Cu3 Ni3 Ta2 (P-6m2) | EAM (force field) | c44 53.18 GPa | highest Gamma-point phonon wavenumber of the calculated cell 282.4 cm^-1 | Poisson's ratio (Voigt–Reuss–Hill average) 0.340 | speed of sound (longitudinal, polycrystalline) 4.901 km/s | aggregate shear-wave velocity VS 2.411 km/s | θD from the mean sound velocity 350.2 K
Br1 Pb1 Sr1 (R-3m) | SevenNet-l3i5 (machine-learned potential) | c44 13.84 GPa | highest Gamma-point phonon wavenumber of the calculated cell 123.5 cm^-1 | Poisson's ratio (Voigt–Reuss–Hill average) 0.407 | speed of sound (longitudinal, polycrystalline) 2.396 km/s | aggregate shear-wave velocity VS 0.947 km/s | θD from the mean sound velocity 97.36 K